First-principles data

With DFT (r2SCAN), we obtain for Zn diffusion along the coincidence interface between Mo (110) and the (0001) face of β-Si₃N₄ (15:2 coincidence cell, rotation angle 19.5°, Si₃N₄ strained by 3.6% and 1.5%) (remark: this method missed its lab check; an idealized interface) an energy difference between substitutional Zn and the most stable state of Zn there of 0.00 eV, a relative energy of the substitutional Zn–vacancy pair on Mo sites, referenced to the most stable Zn state there of 0.96 eV and a ΔE of the Zn interstitial or interstitialcy vs. the most stable Zn configuration there of 0.63 eV.